DFT (PBEsol) predicts that triclinic Fe$_5$Ni [P-1, No. 2] (remark: doubtful: it relaxed to a cell whose proportions differ from the given one's by over 8%) has a longitudinal wave velocity of the polycrystalline aggregate of 5.764 km/s, a transverse sound velocity v$_t$ of the polycrystalline aggregate of 2.961 km/s and a Debye temperature from elastic constants of 442.6 K. r2SCAN meta-GGA predicts that tetragonal Hf$_3$Sc$_3$Ru$_4$Ni$_2$ [I4/mmm, No. 139] has a longitudinal wave velocity of the polycrystalline aggregate of 5.217 km/s, a transverse sound velocity v$_t$ of the polycrystalline aggregate of 2.843 km/s and a Debye temperature from elastic constants of 372.4 K. DFT (PBEsol) gives cubic Mn$_3$BeSe$_4$ [P-43m, No. 215] (remark: not the ground state) a longitudinal wave velocity of the polycrystalline aggregate of 4.296 km/s, a transverse sound velocity v$_t$ of the polycrystalline aggregate of 1.943 km/s, a Debye temperature from elastic constants of 230.8 K and a directional harmonic mean hole mass ⟨1/m$_h$*⟩⁻¹ of 0.707 m₀. DFT (PBEsol) predicts that triclinic ordered MgAs$_{0.5}$P$_{3.5}$ [P1, No. 1] has a longitudinal wave velocity of the polycrystalline aggregate of 6.122 km/s, a transverse sound velocity v$_t$ of the polycrystalline aggregate of 3.519 km/s and a Debye temperature from elastic constants of 430.3 K. HSE12 gives Li4Sr4BiSb3 [I4mm] a longitudinal wave velocity of the polycrystalline aggregate of 3.825 km/s, a transverse sound velocity v$_t$ of the polycrystalline aggregate of 2.324 km/s and a Debye temperature from elastic constants of 251.7 K. PET-MAD-S 1.6 (machine-learned potential) gives antifluorite Be$_2$C a longitudinal wave velocity of the polycrystalline aggregate of 13.87 km/s, a transverse sound velocity v$_t$ of the polycrystalline aggregate of 9.508 km/s and a Debye temperature from elastic constants of 1632 K. DFT (PBEsol) predicts that trigonal RhCo$_2$Ni [P3m1, No. 156] has a longitudinal wave velocity of the polycrystalline aggregate of 6.241 km/s, a transverse sound velocity v$_t$ of the polycrystalline aggregate of 3.326 km/s and a Debye temperature from elastic constants of 491.3 K. DFT (PBEsol) predicts that orthorhombic ordered Ta$_{0.5}$Nb$_{2.5}$GaN [Amm2, No. 38] has a longitudinal wave velocity of the polycrystalline aggregate of 6.177 km/s, a transverse sound velocity v$_t$ of the polycrystalline aggregate of 3.298 km/s and a Debye temperature from elastic constants of 452.8 K. MACE-MPA-0 (machine-learned potential) predicts that TaRhNi4 [F-43m] has a longitudinal wave velocity of the polycrystalline aggregate of 5.896 km/s, a transverse sound velocity v$_t$ of the polycrystalline aggregate of 3.101 km/s and a Debye temperature from elastic constants of 446.3 K. DFT (PBEsol) predicts that HfTiIr4Ga2 [Cmmm] has a longitudinal wave velocity of the polycrystalline aggregate of 4.918 km/s, a transverse sound velocity v$_t$ of the polycrystalline aggregate of 2.562 km/s and a Debye temperature from elastic constants of 347.8 K. DFT (PBEsol) gives orthorhombic ordered Ga$_{0.4}$Al$_{0.6}$As$_{0.6}$Sb$_{0.4}$ [Imm2, No. 44] a longitudinal wave velocity of the polycrystalline aggregate of 4.902 km/s, a transverse sound velocity v$_t$ of the polycrystalline aggregate of 2.779 km/s and a Debye temperature from elastic constants of 313.9 K. DFT (PBEsol) predicts that monoclinic Li$_2$AgAsSe$_3$S [Cm, No. 8] has a longitudinal wave velocity of the polycrystalline aggregate of 3.305 km/s, a transverse sound velocity v$_t$ of the polycrystalline aggregate of 1.525 km/s and a Debye temperature from elastic constants of 181.1 K. DFT (PBEsol) gives orthorhombic FeB [Cmcm, No. 63] a longitudinal wave velocity of the polycrystalline aggregate of 8.430 km/s, a transverse sound velocity v$_t$ of the polycrystalline aggregate of 4.633 km/s and a Debye temperature from elastic constants of 777.8 K. PET-OMat-S (machine-learned potential) predicts that L12 MnNi3 [Pm-3m] has a longitudinal wave velocity of the polycrystalline aggregate of 5.917 km/s, a transverse sound velocity v$_t$ of the polycrystalline aggregate of 3.257 km/s and a Debye temperature from elastic constants of 482.4 K. DFT (PBEsol) gives tetragonal ordered CaPbTe$_{0.5}$S$_{1.5}$ [I4/mmm, No. 139] a longitudinal wave velocity of the polycrystalline aggregate of 4.041 km/s, a transverse sound velocity v$_t$ of the polycrystalline aggregate of 2.256 km/s and a Debye temperature from elastic constants of 251.0 K. DFT (PBEsol) predicts that orthorhombic Hf$_6$Re$_2$WPt$_3$ [Cmmm, No. 65] has a longitudinal wave velocity of the polycrystalline aggregate of 4.234 km/s, a transverse sound velocity v$_t$ of the polycrystalline aggregate of 2.151 km/s and a Debye temperature from elastic constants of 276.7 K. PET-OMat-S (machine-learned potential) gives cubic CaScZnGa [F-43m, No. 216] a longitudinal wave velocity of the polycrystalline aggregate of 4.700 km/s, a transverse sound velocity v$_t$ of the polycrystalline aggregate of 2.717 km/s and a Debye temperature from elastic constants of 322.9 K. DFT (PBEsol) gives W2Ru4IrPt [Amm2] a longitudinal wave velocity of the polycrystalline aggregate of 6.054 km/s, a transverse sound velocity v$_t$ of the polycrystalline aggregate of 3.487 km/s and a Debye temperature from elastic constants of 477.6 K. DFT (PBEsol) predicts that cubic BeHg$_3$Te$_4$ [P-43m, No. 215] has a longitudinal wave velocity of the polycrystalline aggregate of 3.028 km/s, a transverse sound velocity v$_t$ of the polycrystalline aggregate of 1.528 km/s and a Debye temperature from elastic constants of 162.5 K. DFT (PBEsol) predicts that ScInGaAlO6 [R3] has a longitudinal wave velocity of the polycrystalline aggregate of 6.677 km/s, a transverse sound velocity v$_t$ of the polycrystalline aggregate of 3.793 km/s and a Debye temperature from elastic constants of 576.5 K. GFN1-xTB (tight binding) gives monoclinic Al$_2$Ga$_4$NP$_3$As$_2$ [Pm, No. 6] a longitudinal wave velocity of the polycrystalline aggregate of 5.383 km/s, a transverse sound velocity v$_t$ of the polycrystalline aggregate of 2.975 km/s and a Debye temperature from elastic constants of 359.6 K. WC predicts that AgZnPS2O2 [C2] has a longitudinal wave velocity of the polycrystalline aggregate of 4.018 km/s, a transverse sound velocity v$_t$ of the polycrystalline aggregate of 1.859 km/s and a Debye temperature from elastic constants of 240.4 K. MACE-MPA-0 (machine-learned potential) gives cubic Na$_3$TeH [Pm-3m, No. 221] a longitudinal wave velocity of the polycrystalline aggregate of 4.216 km/s, a transverse sound velocity v$_t$ of the polycrystalline aggregate of 2.579 km/s and a Debye temperature from elastic constants of 306.1 K. DFT (PBEsol) gives Mn3FeCoPd2Ni [C2/m] a longitudinal wave velocity of the polycrystalline aggregate of 5.194 km/s, a transverse sound velocity v$_t$ of the polycrystalline aggregate of 2.424 km/s and a Debye temperature from elastic constants of 346.0 K.